HfZrGe2O8 (I-4), neutral O vacancy (site 2 of 2), 24-atom cell
functional: GGA-PBE
displacement d$_{max}$ of the most displaced host atom: 0.320 angstrom

InGaAl2N4 (P-42m), N_i^{×} defect, 64-site supercell
functional: r²SCAN
displacement d$_{max}$ of the most displaced host atom: 0.758 angstrom

rock-salt PbSe (Fm$\bar{3}$m), neutral fluorine at an interstitial site ($\mathrm{F_{i}}$), 32-atom supercell
functional: r²SCAN
displacement d$_{max}$ of the most displaced host atom: 0.277 angstrom

AlIn$_3$P$_4$ (P$\bar{4}$3m), neutral phosphorus self-interstitial ($\mathrm{P_{i}}$), 32-atom supercell
functional: r²SCAN
displacement d$_{max}$ of the most displaced host atom: 1.245 angstrom

Ge$_2$Si$_3$ (Cm), neutral lithium at an interstitial site ($\mathrm{Li_{i}}$), 30-atom supercell
functional: GGA-PBE
displacement d$_{max}$ of the most displaced host atom: 0.104 angstrom

In$_4$NP$_2$As (R3m), neutral missing indium atom (VIn) (next to 1 N), 32-atom supercell
functional: GGA-PBE
displacement d$_{max}$ of the most displaced host atom: 0.272 angstrom

InAlPAs (R3m), neutral Al interstitial, 28-atom cell
functional: GGA-PBE
displacement d$_{max}$ of the most displaced host atom: 0.519 angstrom

Pb$_2$TiNbO$_6$ (P4/mmm), neutral oxygen self-interstitial ($\mathrm{O_{i}}$), 30-atom supercell
functional: GGA-PBEsol
displacement d$_{max}$ of the most displaced host atom: 1.056 angstrom

thortveitite-type In$_2$Ge$_2$O$_7$, neutral germanium self-interstitial ($\mathrm{Ge_{i}}$), 33-atom supercell
functional: GGA-PBE
displacement d$_{max}$ of the most displaced host atom: 0.812 angstrom

ZrO2 (Ccce), neutral O vacancy, under +2% of biaxial strain in the (110) plane, 24-atom cell
functional: GGA-PBEsol
displacement d$_{max}$ of the most displaced host atom: 0.114 angstrom

MgZnO$_2$ (Cmmm), neutral magnesium self-interstitial ($\mathrm{Mg_{i}}$), 32-atom supercell
functional: GGA-PBEsol
displacement d$_{max}$ of the most displaced host atom: 1.241 angstrom

TiSnSe$_4$ (P$\bar{3}$m1), neutral titanium self-interstitial ($\mathrm{Ti_{i}}$), 24-atom supercell
functional: PBE+D3(BJ)
displacement d$_{max}$ of the most displaced host atom: 0.268 angstrom

6H-SiC, neutral oxygen at an interstitial site ($\mathrm{O_{i}}$), 48-atom supercell
functional: GGA-PBEsol
displacement d$_{max}$ of the most displaced host atom: 0.470 angstrom

CuPt-ordered Ga$_2$PAs (R3m), neutral fluorine at an interstitial site ($\mathrm{F_{i}}$), 28-atom supercell
functional: GGA-PBEsol
displacement d$_{max}$ of the most displaced host atom: 0.127 angstrom

C14 ZrAl2 (P63/mmc), neutral C interstitial, 36-atom cell
functional: GGA-PBE
displacement d$_{max}$ of the most displaced host atom: 0.307 angstrom

4H-ZnS (P6$_3$mc), neutral hydrogen at an interstitial site ($\mathrm{H_{i}}$), 32-atom supercell
functional: GGA-PBEsol
displacement d$_{max}$ of the most displaced host atom: 0.582 angstrom

InS (P$\bar{6}$m2), neutral sulfur self-interstitial ($\mathrm{S_{i}}$), 32-atom supercell
functional: PBE+D3(BJ)
displacement d$_{max}$ of the most displaced host atom: 1.160 angstrom

NaBiSn$_2$O$_6$ (R3), neutral hydrogen at an interstitial site ($\mathrm{H_{i}}$), 30-atom supercell
functional: GGA-PBEsol
displacement d$_{max}$ of the most displaced host atom: 0.579 angstrom

LiHg (R$\bar{3}$m), neutral nitrogen at an interstitial site ($\mathrm{N_{i}}$), 32-atom supercell
functional: GGA-PBEsol
displacement d$_{max}$ of the most displaced host atom: 0.790 angstrom

BaSrCd$_4$P$_4$ (C2/m), neutral barium self-interstitial ($\mathrm{Ba_{i}}$), 30-atom supercell
functional: r²SCAN
displacement d$_{max}$ of the most displaced host atom: 3.625 angstrom

CuAlTi2O6 (R3), neutral Li interstitial, 40-atom cell
functional: GGA-PBEsol
displacement d$_{max}$ of the most displaced host atom: 0.384 angstrom

HfZrO$_4$ (Pmmn), neutral missing oxygen atom (VO) (site 3 of 4), 48-atom supercell
functional: GGA-PBEsol
displacement d$_{max}$ of the most displaced host atom: 0.157 angstrom

Zr$_3$O (P6$_3$22), neutral oxygen self-interstitial ($\mathrm{O_{i}}$), 24-atom supercell
functional: GGA-PBEsol
displacement d$_{max}$ of the most displaced host atom: 0.028 angstrom

Ta (Im$\bar{3}$m), neutral oxygen at an interstitial site ($\mathrm{O_{i}}$), 32-atom supercell
functional: r²SCAN
displacement d$_{max}$ of the most displaced host atom: 0.370 angstrom